{"compound": "amorphous Ga2O3", "system": "O atom (bonded to 3 Ga; 3.96 Å from the defect) at an O vacancy holding one H (charge +1; as H on metal; the missing O was bonded to 3 Ga; nearest metals Ga at 1.7 Å, Ga at 1.9 Å, Ga at 2.8 Å, Ga at 2.9 Å and Ga at 3.2 Å)", "method": "DFT (r2SCAN)", "remark": "not checked against measurements; a learned potential made the glass; without the cell's charged background, about 0.2 eV higher per unit of positive charge; with the core hole its sign may differ", "initial-state ΔBE(O 1s) vs. the O mean in the defect-free film [eV]": 0.55, "initial-state O 1s core-level binding energy shift relative to the same atom in the defect-free structure [eV]": 0.09}
{"compound": "amorphous Ga-Zn oxide (Ga:Zn = 5:1)", "system": "O atom (bonded to 2 Ga and 1 Zn; to 3 Ga and 1 Zn without the defect; 3.19 Å from the defect) at interstitial H (charge +1; as a hydroxyl; nearest metals Ga at 2.4 Å, Ga at 2.4 Å, Ga at 2.6 Å, Zn at 2.7 Å and Zn at 3.1 Å)", "method": "DFT (r2SCAN)", "remark": "not checked against measurements; a learned potential made the glass; without the cell's charged background, about 0.2 eV higher per unit of positive charge; with the core hole its sign may differ", "initial-state ΔBE(O 1s) vs. the O mean in the defect-free film [eV]": 0.15, "initial-state O 1s core-level binding energy shift relative to the same atom in the defect-free structure [eV]": 0.31}
{"compound": "amorphous oxide of In and Ga in the atomic ratio 3:1", "system": "O atom (bonded to 2 In and 1 Ga; 3.91 Å from the defect) at interstitial H (charge +1; as a hydroxyl; nearest metals In at 2.4 Å, In at 2.6 Å, In at 2.6 Å, In at 2.8 Å and In at 2.9 Å)", "method": "DFT (r2SCAN)", "remark": "not checked against measurements; a learned potential made the glass; without the cell's charged background, about 0.2 eV higher per unit of positive charge; with the core hole its sign may differ", "initial-state ΔBE(O 1s) vs. the O mean in the defect-free film [eV]": -0.17, "initial-state O 1s core-level binding energy shift relative to the same atom in the defect-free structure [eV]": 0.10}
{"compound": "amorphous In-Ga-Zn oxide (In:Ga:Zn = 1:1:4)", "system": "O atom (bonded to 1 Ga and 2 Zn; 3.26 Å from the defect) at an O vacancy (charge +2; the missing O was bonded to 1 In and 2 Zn; nearest metals Zn at 1.9 Å, Zn at 2.2 Å, Zn at 2.6 Å, In at 3.0 Å and In at 3.4 Å)", "method": "DFT (r2SCAN)", "remark": "not checked against measurements; a learned potential made the glass; without the cell's charged background, about 0.2 eV higher per unit of positive charge; with the core hole its sign may differ", "initial-state ΔBE(O 1s) vs. the O mean in the defect-free film [eV]": -0.68, "initial-state O 1s core-level binding energy shift relative to the same atom in the defect-free structure [eV]": -0.40}
{"compound": "a-InGaZnO (In:Ga:Zn = 1:4:1)", "system": "O atom (bonded to 1 In and 2 Ga; 2.95 Å from the defect) at an O vacancy with one H 2.0 Å away (charge -1; as H on metal; the missing O was bonded to 1 In and 2 Ga; the metals nearest to the vacant site are Ga at 1.5 Å, In at 1.6 Å, Ga at 2.3 Å, Ga at 3.3 Å and Zn at 3.6 Å)", "method": "DFT (r2SCAN)", "remark": "not checked against measurements; a learned potential made the glass; metals trap two of the electrons, and in HSE06 such forms are almost never as stable as charge +1; without the cell's charged background, about 0.2 eV higher per unit of positive charge; with the core hole its sign may differ", "initial-state ΔBE(O 1s) vs. the O mean in the defect-free film [eV]": -0.09, "initial-state O 1s core-level binding energy shift relative to the same atom in the defect-free structure [eV]": -0.32}
{"compound": "amorphous Ga-Zn oxide (Ga:Zn = 1:5)", "system": "O atom (neighbours Ga at 1.84 Å (which has 4 O), Zn at 1.91 Å (4 O), Zn at 2.02 Å (4 O); 3.53 Å from the defect) at an O vacancy holding one H (charge -1; as H on metal; the missing O was bonded to 4 Zn; nearest metals Zn at 1.6 Å, Zn at 1.8 Å, Zn at 1.8 Å, Zn at 2.5 Å and Zn at 3.4 Å)", "method": "DFT (r2SCAN)", "remark": "not checked against measurements; a learned potential made the glass; metals trap two of the electrons, and in HSE06 such forms are almost never as stable as charge +1; without the cell's charged background, about 0.2 eV higher per unit of positive charge; with the core hole its sign may differ", "initial-state ΔBE(O 1s) vs. the O mean in the defect-free film [eV]": -0.56, "initial-state O 1s core-level binding energy shift relative to the same atom in the defect-free structure [eV]": -0.74}
{"compound": "amorphous oxide of Ga and Zn in the atomic ratio 2:1", "system": "O atom (bonded to 3 Ga; 2.43 Å from the defect) at an O vacancy holding two H (charge 0; as two H on metals; the missing O was bonded to 2 Ga and 1 Zn; nearest metals Ga at 1.7 Å, Zn at 1.8 Å, Ga at 2.1 Å, Ga at 3.0 Å and Ga at 3.3 Å)", "method": "DFT (r2SCAN)", "remark": "not checked against measurements; a learned potential made the glass; with the core hole its sign may differ", "initial-state ΔBE(O 1s) vs. the O mean in the defect-free film [eV]": -0.30, "initial-state O 1s core-level binding energy shift relative to the same atom in the defect-free structure [eV]": 0.11}
{"compound": "a-InGaZnO (In:Ga:Zn = 4:1:1)", "system": "O atom (bonded to 4 In; 3.61 Å from the defect) at interstitial H (charge -1; as a hydroxyl; nearest metals In at 2.5 Å, In at 2.7 Å, In at 2.8 Å, In at 3.2 Å and In at 3.3 Å)", "method": "DFT (r2SCAN)", "remark": "not checked against measurements; a learned potential made the glass; metals trap two of the electrons, and in HSE06 such forms are almost never as stable as charge +1; includes a lasting rearrangement of the glass; without the cell's charged background, about 0.2 eV higher per unit of positive charge; with the core hole its sign may differ", "initial-state ΔBE(O 1s) vs. the O mean in the defect-free film [eV]": 0.20, "initial-state O 1s core-level binding energy shift relative to the same atom in the defect-free structure [eV]": -0.01}
{"compound": "amorphous oxide of In and Zn in the atomic ratio 1:1", "system": "O atom (bonded to 2 In and 2 Zn; 3.29 Å from the defect) at interstitial H (charge -1; as H on metal; nearest metals Zn at 1.6 Å, Zn at 1.7 Å, In at 3.3 Å, Zn at 3.5 Å and In at 3.6 Å)", "method": "DFT (r2SCAN)", "remark": "not checked against measurements; a learned potential made the glass; usually not the lowest form at this charge; without the cell's charged background, about 0.2 eV higher per unit of positive charge; with the core hole its sign may differ", "initial-state ΔBE(O 1s) vs. the O mean in the defect-free film [eV]": 0.46, "initial-state O 1s core-level binding energy shift relative to the same atom in the defect-free structure [eV]": 0.23}
{"compound": "amorphous oxide of In and Ga in the atomic ratio 2:1", "system": "O atom (bonded to 2 In and 1 Ga; to 3 In and 1 Ga without the defect; 3.07 Å from the defect) at interstitial H (charge -1; as a hydroxyl; nearest metals Ga at 2.4 Å, In at 2.5 Å, In at 2.7 Å, In at 2.9 Å and In at 3.0 Å)", "method": "DFT (r2SCAN)", "remark": "not checked against measurements; a learned potential made the glass; the structure isn't a minimum in HSE06; it may ionize in a larger cell; metals trap two of the electrons, and in HSE06 such forms are almost never as stable as charge +1; without the cell's charged background, about 0.2 eV higher per unit of positive charge; with the core hole its sign may differ", "initial-state ΔBE(O 1s) vs. the O mean in the defect-free film [eV]": 0.05, "initial-state O 1s core-level binding energy shift relative to the same atom in the defect-free structure [eV]": -0.45}
{"compound": "amorphous oxide of In and Zn in the atomic ratio 1:5", "system": "O atom (bonded to 2 In and 2 Zn; 3.48 Å from the defect) at interstitial H (charge -1; as H on metal; nearest metals Zn at 1.7 Å, Zn at 1.7 Å, Zn at 2.1 Å, Zn at 2.6 Å and In at 3.1 Å)", "method": "DFT (r2SCAN)", "remark": "not checked against measurements; a learned potential made the glass; usually not the lowest form at this charge; without the cell's charged background, about 0.2 eV higher per unit of positive charge; with the core hole its sign may differ", "initial-state ΔBE(O 1s) vs. the O mean in the defect-free film [eV]": -0.06, "initial-state O 1s core-level binding energy shift relative to the same atom in the defect-free structure [eV]": -0.18}
{"compound": "amorphous oxide of In and Zn in the atomic ratio 5:1", "system": "O atom (bonded to 4 In; to 3 In without the defect; 3.66 Å from the defect) at interstitial H (charge -1; as a hydroxyl; nearest metals In at 2.4 Å, In at 2.7 Å, In at 2.8 Å, In at 2.8 Å and Zn at 3.2 Å)", "method": "DFT (r2SCAN)", "remark": "not checked against measurements; a learned potential made the glass; it may ionize in a larger cell; metals trap two of the electrons, and in HSE06 such forms are almost never as stable as charge +1; includes a lasting rearrangement of the glass; without the cell's charged background, about 0.2 eV higher per unit of positive charge; with the core hole its sign may differ", "initial-state ΔBE(O 1s) vs. the O mean in the defect-free film [eV]": 0.45, "initial-state O 1s core-level binding energy shift relative to the same atom in the defect-free structure [eV]": 0.42}
{"compound": "a-InGaZnO (In:Ga:Zn = 3:1:1)", "system": "O atom (bonded to 3 In and 1 Zn; 2.65 Å from the defect) at an O vacancy holding one H (charge +1; as H on metal; the missing O was bonded to 2 In, 1 Ga and 1 Zn; nearest metals Ga at 1.8 Å, Zn at 2.3 Å, In at 2.6 Å, In at 2.9 Å and In at 3.1 Å)", "method": "DFT (r2SCAN)", "remark": "not checked against measurements; a learned potential made the glass; without the cell's charged background, about 0.2 eV higher per unit of positive charge; with the core hole its sign may differ", "initial-state ΔBE(O 1s) vs. the O mean in the defect-free film [eV]": 0.38, "initial-state O 1s core-level binding energy shift relative to the same atom in the defect-free structure [eV]": 0.32}
{"compound": "amorphous oxide of In and Ga in the atomic ratio 1:2", "system": "O atom (bonded to 3 Ga; 2.64 Å from the defect) at an O vacancy (charge 0; the missing O was bonded to 2 In and 2 Ga; nearest metals Ga at 1.5 Å, In at 1.8 Å, In at 2.2 Å, Ga at 2.5 Å and Ga at 3.7 Å)", "method": "DFT (r2SCAN)", "remark": "not checked against measurements; a learned potential made the glass; with the core hole its sign may differ", "initial-state ΔBE(O 1s) vs. the O mean in the defect-free film [eV]": 0.30, "initial-state O 1s core-level binding energy shift relative to the same atom in the defect-free structure [eV]": -0.02}
{"compound": "amorphous In-Ga-Zn oxide (In:Ga:Zn = 2:1:2)", "system": "O atom (bonded to 1 In and 3 Zn; 3.35 Å from the defect) at interstitial H (charge +1; as a hydroxyl; nearest metals Zn at 2.5 Å, In at 2.6 Å, In at 2.7 Å, Zn at 2.9 Å and In at 3.1 Å)", "method": "DFT (r2SCAN)", "remark": "not checked against measurements; a learned potential made the glass; without the cell's charged background, about 0.2 eV higher per unit of positive charge; with the core hole its sign may differ", "initial-state ΔBE(O 1s) vs. the O mean in the defect-free film [eV]": -0.19, "initial-state O 1s core-level binding energy shift relative to the same atom in the defect-free structure [eV]": 0.08}
{"compound": "amorphous In2O3", "system": "O atom (bonded to 3 In; 1.83 Å from the defect) at interstitial H (charge +1; as a hydroxyl; nearest metals In at 2.5 Å, In at 2.6 Å, In at 2.7 Å, In at 2.8 Å and In at 3.0 Å)", "method": "DFT (r2SCAN)", "remark": "not checked against measurements; a learned potential made the glass; without the cell's charged background, about 0.2 eV higher per unit of positive charge; with the core hole its sign may differ", "initial-state ΔBE(O 1s) vs. the O mean in the defect-free film [eV]": -0.07, "initial-state O 1s core-level binding energy shift relative to the same atom in the defect-free structure [eV]": 0.16}
{"compound": "amorphous In-Ga-Zn oxide (In:Ga:Zn = 3:1:2)", "system": "O atom (bonded to 1 In and 2 Ga; 3.18 Å from the defect) at an O vacancy holding one H (charge +1; as H on metal; the missing O was bonded to 1 In and 2 Zn; nearest metals Zn at 1.9 Å, Zn at 2.0 Å, In at 2.1 Å, In at 3.3 Å and Ga at 3.4 Å)", "method": "DFT (r2SCAN)", "remark": "not checked against measurements; a learned potential made the glass; without the cell's charged background, about 0.2 eV higher per unit of positive charge; with the core hole its sign may differ", "initial-state ΔBE(O 1s) vs. the O mean in the defect-free film [eV]": 0.83, "initial-state O 1s core-level binding energy shift relative to the same atom in the defect-free structure [eV]": 0.09}
{"compound": "a-InGaZnO4 (low density, 5.53 g/cc)", "system": "O atom (bonded to 3 In and 1 Zn; 2.91 Å from the defect) at an O vacancy with one H 3.2 Å away (charge -1; as H on metal; the missing O was bonded to 3 In and 1 Ga; the metals nearest to the vacant site are Zn at 1.4 Å, In at 1.8 Å, In at 2.3 Å, Ga at 3.0 Å and Ga at 3.5 Å)", "method": "DFT (r2SCAN)", "remark": "not checked against measurements; a learned potential made the glass; metals trap two of the electrons, and in HSE06 such forms are almost never as stable as charge +1; includes a lasting rearrangement of the glass; without the cell's charged background, about 0.2 eV higher per unit of positive charge; with the core hole its sign may differ", "initial-state ΔBE(O 1s) vs. the O mean in the defect-free film [eV]": 0.23, "initial-state O 1s core-level binding energy shift relative to the same atom in the defect-free structure [eV]": 0.26}
{"compound": "a-InGaZnO (In:Ga:Zn = 1:1:2)", "system": "O atom (bonded to 1 Ga and 3 Zn; 2.94 Å from the defect) at an O vacancy (charge 0; the missing O was bonded to 1 In, 1 Ga and 2 Zn; nearest metals Zn at 1.8 Å, In at 1.9 Å, Zn at 1.9 Å, Ga at 2.5 Å and Zn at 3.4 Å)", "method": "DFT (r2SCAN)", "remark": "not checked against measurements; a learned potential made the glass; with the core hole its sign may differ", "initial-state ΔBE(O 1s) vs. the O mean in the defect-free film [eV]": 0.45, "initial-state O 1s core-level binding energy shift relative to the same atom in the defect-free structure [eV]": 0.05}
{"compound": "a-InGaZnO (In:Ga:Zn = 2:3:1)", "system": "O atom (bonded to 1 In and 2 Ga; 3.05 Å from the defect) at an O vacancy (charge +2; the missing O was bonded to 1 In and 2 Ga; nearest metals Ga at 2.0 Å, In at 2.0 Å, Ga at 3.0 Å, Ga at 3.1 Å and Ga at 3.5 Å)", "method": "DFT (r2SCAN)", "remark": "not checked against measurements; a learned potential made the glass; without the cell's charged background, about 0.2 eV higher per unit of positive charge; with the core hole its sign may differ", "initial-state ΔBE(O 1s) vs. the O mean in the defect-free film [eV]": 0.17, "initial-state O 1s core-level binding energy shift relative to the same atom in the defect-free structure [eV]": 0.20}
{"compound": "amorphous oxide of In and Zn in the atomic ratio 1:2", "system": "O atom (bonded to 2 In and 2 Zn; to 2 In and 3 Zn without the defect; 3.44 Å from the defect) at an O vacancy holding two H (charge +2; as one H on metal and a hydroxyl; the missing O was bonded to 2 In and 2 Zn; nearest metals In at 2.1 Å, Zn at 2.1 Å, Zn at 2.4 Å, In at 2.8 Å and Zn at 3.0 Å)", "method": "DFT (r2SCAN)", "remark": "not checked against measurements; a learned potential made the glass; without the cell's charged background, about 0.2 eV higher per unit of positive charge; with the core hole its sign may differ", "initial-state ΔBE(O 1s) vs. the O mean in the defect-free film [eV]": -0.29, "initial-state O 1s core-level binding energy shift relative to the same atom in the defect-free structure [eV]": 0.06}
{"compound": "a-InGaZnO (In:Ga:Zn = 2:1:1)", "system": "O atom (of a hydroxyl; neighbours Zn at 2.00 Å (which has 4 O), In at 2.26 Å (5 O), In at 2.40 Å (5 O); H at 0.983 Å; 0.98 Å from the defect) at interstitial H (charge +1; as a hydroxyl; nearest metals Zn at 2.6 Å, In at 2.7 Å, In at 3.0 Å, In at 3.0 Å and In at 3.0 Å)", "method": "DFT (r2SCAN)", "remark": "not checked against measurements; a learned potential made the glass; includes a lasting rearrangement of the glass; without the cell's charged background, about 0.2 eV higher per unit of positive charge; with the core hole its sign may differ", "initial-state ΔBE(O 1s) vs. the O mean in the defect-free film [eV]": 0.69, "initial-state O 1s core-level binding energy shift relative to the same atom in the defect-free structure [eV]": 0.81}
{"compound": "amorphous oxide of In and Ga in the atomic ratio 1:1", "system": "O atom (bonded to 1 In and 2 Ga; 3.39 Å from the defect) at an O vacancy (charge +2; the missing O was bonded to 2 In and 1 Ga; nearest metals In at 2.3 Å, In at 2.4 Å, Ga at 3.3 Å, In at 3.4 Å and In at 3.6 Å)", "method": "DFT (r2SCAN)", "remark": "not checked against measurements; a learned potential made the glass; without the cell's charged background, about 0.2 eV higher per unit of positive charge; with the core hole its sign may differ", "initial-state ΔBE(O 1s) vs. the O mean in the defect-free film [eV]": -0.12, "initial-state O 1s core-level binding energy shift relative to the same atom in the defect-free structure [eV]": -0.14}
{"compound": "amorphous oxide of In and Zn in the atomic ratio 2:1", "system": "O atom (neighbours Zn at 1.93 Å (which has 4 O), Zn at 2.07 Å (3 O), In at 2.16 Å (6 O), In at 2.41 Å (6 O); 3.54 Å from the defect) at an O vacancy (charge 0; the missing O was bonded to 1 In and 2 Zn; nearest metals Zn at 1.7 Å, In at 1.8 Å, Zn at 2.4 Å, In at 3.5 Å and In at 3.5 Å)", "method": "DFT (r2SCAN)", "remark": "not checked against measurements; a learned potential made the glass; includes a lasting rearrangement of the glass; with the core hole its sign may differ", "initial-state ΔBE(O 1s) vs. the O mean in the defect-free film [eV]": 0.18, "initial-state O 1s core-level binding energy shift relative to the same atom in the defect-free structure [eV]": 0.57}
{"compound": "a-InGaZnO (In:Ga:Zn = 3:2:1)", "system": "O atom (bonded to 3 In; 3.66 Å from the defect) at an O vacancy (charge +2; the missing O was bonded to 4 In; nearest metals In at 2.3 Å, In at 2.5 Å, In at 2.6 Å, In at 2.9 Å and In at 3.2 Å)", "method": "DFT (r2SCAN)", "remark": "not checked against measurements; a learned potential made the glass; without the cell's charged background, about 0.2 eV higher per unit of positive charge; with the core hole its sign may differ", "initial-state ΔBE(O 1s) vs. the O mean in the defect-free film [eV]": 0.36, "initial-state O 1s core-level binding energy shift relative to the same atom in the defect-free structure [eV]": 0.33}
{"compound": "amorphous In-Ga-Zn oxide (In:Ga:Zn = 1:2:1)", "system": "O atom (bonded to 3 In and 1 Zn; 3.93 Å from the defect) at an O vacancy with one H 2.3 Å away (charge -1; as H on metal; the missing O was bonded to 1 In, 2 Ga and 1 Zn; the metals nearest to the vacant site are Ga at 1.6 Å, In at 1.7 Å, Ga at 2.5 Å, Zn at 2.6 Å and In at 3.7 Å)", "method": "DFT (r2SCAN)", "remark": "not checked against measurements; a learned potential made the glass; metals trap two of the electrons, and in HSE06 such forms are almost never as stable as charge +1; without the cell's charged background, about 0.2 eV higher per unit of positive charge; with the core hole its sign may differ", "initial-state ΔBE(O 1s) vs. the O mean in the defect-free film [eV]": 0.23, "initial-state O 1s core-level binding energy shift relative to the same atom in the defect-free structure [eV]": -0.05}
{"compound": "a-InGaZnO (In:Ga:Zn = 10:1:1)", "system": "O atom (bonded to 3 In; 3.18 Å from the defect) at an O vacancy with one H 3.6 Å away (charge -1; as H on metal; the missing O was bonded to 3 In and 1 Zn; the metals nearest to the vacant site are In at 1.7 Å, In at 2.0 Å, In at 2.3 Å, In at 3.5 Å and In at 3.9 Å)", "method": "DFT (r2SCAN)", "remark": "not checked against measurements; a learned potential made the glass; it may ionize in a larger cell; metals trap two of the electrons, and in HSE06 such forms are almost never as stable as charge +1; without the cell's charged background, about 0.2 eV higher per unit of positive charge; with the core hole its sign may differ", "initial-state ΔBE(O 1s) vs. the O mean in the defect-free film [eV]": -0.81, "initial-state O 1s core-level binding energy shift relative to the same atom in the defect-free structure [eV]": 0.00}
{"compound": "amorphous oxide of Ga and Zn in the atomic ratio 1:2", "system": "O atom (bonded to 3 Ga; 2.93 Å from the defect) at an O vacancy holding one H (charge -1; as H on metal; the missing O was bonded to 1 Ga and 3 Zn; nearest metals Ga at 1.7 Å, Zn at 1.9 Å, Zn at 2.1 Å, Zn at 2.3 Å and Ga at 3.5 Å)", "method": "DFT (r2SCAN)", "remark": "not checked against measurements; a learned potential made the glass; metals trap two of the electrons, and in HSE06 such forms are almost never as stable as charge +1; without the cell's charged background, about 0.2 eV higher per unit of positive charge; with the core hole its sign may differ", "initial-state ΔBE(O 1s) vs. the O mean in the defect-free film [eV]": 0.38, "initial-state O 1s core-level binding energy shift relative to the same atom in the defect-free structure [eV]": -0.48}
{"compound": "amorphous oxide of Ga and Zn in the atomic ratio 1:1", "system": "O atom (bonded to 1 Ga and 3 Zn; 2.95 Å from the defect) at interstitial H (charge +1; as a hydroxyl; nearest metals Ga at 2.4 Å, Zn at 2.5 Å, Ga at 2.6 Å, Zn at 3.1 Å and Zn at 3.1 Å)", "method": "DFT (r2SCAN)", "remark": "not checked against measurements; a learned potential made the glass; includes a lasting rearrangement of the glass; without the cell's charged background, about 0.2 eV higher per unit of positive charge; with the core hole its sign may differ", "initial-state ΔBE(O 1s) vs. the O mean in the defect-free film [eV]": 0.47, "initial-state O 1s core-level binding energy shift relative to the same atom in the defect-free structure [eV]": 0.05}
{"compound": "amorphous In-Ga-Zn oxide (In:Ga:Zn = 1:3:2)", "system": "O atom (bonded to 1 Ga and 2 Zn; 2.94 Å from the defect) at interstitial H (charge -1; as a hydroxyl; nearest metals Ga at 2.3 Å, Zn at 2.5 Å, Zn at 3.0 Å, In at 3.2 Å and Zn at 3.4 Å)", "method": "DFT (r2SCAN)", "remark": "not checked against measurements; a learned potential made the glass; metals trap two of the electrons, and in HSE06 such forms are almost never as stable as charge +1; without the cell's charged background, about 0.2 eV higher per unit of positive charge; with the core hole its sign may differ", "initial-state ΔBE(O 1s) vs. the O mean in the defect-free film [eV]": -0.17, "initial-state O 1s core-level binding energy shift relative to the same atom in the defect-free structure [eV]": 0.06}
{"compound": "a-InGaZnO (In:Ga:Zn = 2:1:3)", "system": "O atom (bonded to 4 Zn; 2.77 Å from the defect) at an O vacancy holding one H (charge -1; as H on metal; the missing O was bonded to 1 In and 2 Zn; nearest metals Zn at 1.2 Å, In at 1.8 Å, Zn at 2.0 Å, Zn at 3.2 Å and Zn at 3.3 Å)", "method": "DFT (r2SCAN)", "remark": "not checked against measurements; a learned potential made the glass; it may ionize in a larger cell; metals trap two of the electrons, and in HSE06 such forms are almost never as stable as charge +1; without the cell's charged background, about 0.2 eV higher per unit of positive charge; with the core hole its sign may differ", "initial-state ΔBE(O 1s) vs. the O mean in the defect-free film [eV]": 0.14, "initial-state O 1s core-level binding energy shift relative to the same atom in the defect-free structure [eV]": 0.20}
{"compound": "a-InGaZnO (In:Ga:Zn = 1:3:6)", "system": "O atom (bonded to 1 Ga and 3 Zn; 3.42 Å from the defect) at interstitial H (charge -1; as a hydroxyl; nearest metals Zn at 2.6 Å, Zn at 2.6 Å, Zn at 2.6 Å, Ga at 2.6 Å and Zn at 2.8 Å)", "method": "DFT (r2SCAN)", "remark": "not checked against measurements; a learned potential made the glass; it may ionize in a larger cell; metals trap two of the electrons, and in HSE06 such forms are almost never as stable as charge +1; includes a lasting rearrangement of the glass; without the cell's charged background, about 0.2 eV higher per unit of positive charge; with the core hole its sign may differ", "initial-state ΔBE(O 1s) vs. the O mean in the defect-free film [eV]": 0.23, "initial-state O 1s core-level binding energy shift relative to the same atom in the defect-free structure [eV]": -0.34}